Computed values

According to DFT-r2SCAN, Rh2VSn in I4/mmm (remark: the magnetic order is undecided) has a site magnetic moment (max.) of 1.68 Bohr magnetons, a μ_0M_s of 0.36 T, a modulus of the electron spin polarization P(E$_F$) of 61 % and an energetic preference for ferromagnetism over the lowest-lying alternative ordering of 0.0 meV per magnetic atom.